Computed values

formula	symmetry	system	functional	remark	defect formation energy [eV]
Zr2VCN2	P3m1	neutral N vacancy (next to 6 Zr), 24-atom cell, from the pure elements	rSCAN	doubtful: it includes the strain energy of another functional's geometry	3.46
Al3Ni2U	No. 65	neutral nickel-on-uranium antisite defect, 36-site supercell, all Δμ = 0 relative to the elemental phases	SevenNet-0 (machine-learned potential)	-	1.19
Al3As2P	No. 119	neutral native phosphorus interstitial, 30-site supercell, all Δμ = 0 relative to the elemental phases	PBEsol	doubtful	2.98
Se2SnZn	No. 186	neutral tin vacancy, 32-site supercell, all Δμ = 0 relative to the elemental phases	r2SCAN+D3(BJ)+SOC	doubtful: it includes the strain energy of another functional's geometry	1.91